Ga1 La2 Pd3 Si4 (P-4m2) | r2SCAN | real part of the relative permittivity at 633 nm: 2.7 | imaginary part of the dielectric constant at a wavelength of 633 nm: 16
L12 Pt3Cu (Pm-3m) | r2SCAN | real part of the relative permittivity at 633 nm: -18 | imaginary part of the dielectric constant at a wavelength of 633 nm: 23
Ag1 Ga1 Ir1 La2 (P2_1/m) | r2SCAN | real part of the relative permittivity at 633 nm: -1.8 | imaginary part of the dielectric constant at a wavelength of 633 nm: 17
Sc3IrIn3Ge2 (P-62m) | r2SCAN | real part of the relative permittivity at 633 nm: 11 | imaginary part of the dielectric constant at a wavelength of 633 nm: 21
delta-Ni5Ga3 | r2SCAN | real part of the relative permittivity at 633 nm: -9.3 | imaginary part of the dielectric constant at a wavelength of 633 nm: 17
Au1 Ca1 Ga3 (I4mm) | r2SCAN | real part of the relative permittivity at 633 nm: -4.7 | imaginary part of the dielectric constant at a wavelength of 633 nm: 25
Zr6PdBi2 (P-62m) | r2SCAN | real part of the relative permittivity at 633 nm: 1.2 | imaginary part of the dielectric constant at a wavelength of 633 nm: 22
Hf1 Ni1 Pt1 Rh1 (Pmmm) | r2SCAN | real part of the relative permittivity at 633 nm: 19 | imaginary part of the dielectric constant at a wavelength of 633 nm: 24
Hf4 Ni1 Pd1 (P4/mcc) | r2SCAN | real part of the relative permittivity at 633 nm: -7.3 | imaginary part of the dielectric constant at a wavelength of 633 nm: 19
Al3 Cu1 Pt4 (I4/mmm) | r2SCAN | real part of the relative permittivity at 633 nm: -4.4 | imaginary part of the dielectric constant at a wavelength of 633 nm: 12
Pt1 Sb3 Zr5 (P6_3/mcm) | r2SCAN | real part of the relative permittivity at 633 nm: -0.35 | imaginary part of the dielectric constant at a wavelength of 633 nm: 20
Cu1 Er1 Ge1 (P6_3mc) | r2SCAN | real part of the relative permittivity at 633 nm: 7.4 | imaginary part of the dielectric constant at a wavelength of 633 nm: 44
Fe1 Ru1 Zr2 (P4/mmm) | r2SCAN | real part of the relative permittivity at 633 nm: 6.1 | imaginary part of the dielectric constant at a wavelength of 633 nm: 23
Al2 Er3 Ni6 (Im-3m) | r2SCAN | real part of the relative permittivity at 633 nm: -11 | imaginary part of the dielectric constant at a wavelength of 633 nm: 35
ScAlGe2 (I4/mmm) | r2SCAN | real part of the relative permittivity at 633 nm: 2.9 | imaginary part of the dielectric constant at a wavelength of 633 nm: 32
Li2AuSb (F-43m) | r2SCAN | real part of the relative permittivity at 633 nm: 9.1 | imaginary part of the dielectric constant at a wavelength of 633 nm: 13
N1 Y2 (R-3m) | r2SCAN+rVV10 | real part of the relative permittivity at 633 nm: 1.4 | imaginary part of the dielectric constant at a wavelength of 633 nm: 7.4
Ag2 Ga4 Sc3 (C2/m) | r2SCAN | real part of the relative permittivity at 633 nm: -0.33 | imaginary part of the dielectric constant at a wavelength of 633 nm: 17
Fe2TaGa (Fm-3m) | r2SCAN | real part of the relative permittivity at 633 nm: 7.1 | imaginary part of the dielectric constant at a wavelength of 633 nm: 18
Au2 Ga1 La2 (P4/mbm) | r2SCAN | real part of the relative permittivity at 633 nm: -7.1 | imaginary part of the dielectric constant at a wavelength of 633 nm: 17
Ga1 Pd8 Si2 (C2/m) | r2SCAN | real part of the relative permittivity at 633 nm: -2.4 | imaginary part of the dielectric constant at a wavelength of 633 nm: 18
α-Nb2C (Pnma) | r2SCAN | real part of the relative permittivity at 633 nm: 5.3 | imaginary part of the dielectric constant at a wavelength of 633 nm: 24
Ge1 Ir2 Mg2 (P4/mbm) | r2SCAN | real part of the relative permittivity at 633 nm: 13 | imaginary part of the dielectric constant at a wavelength of 633 nm: 13
Y3Ru2Ga4 (C2/m) | r2SCAN | real part of the relative permittivity at 633 nm: -2.8 | imaginary part of the dielectric constant at a wavelength of 633 nm: 19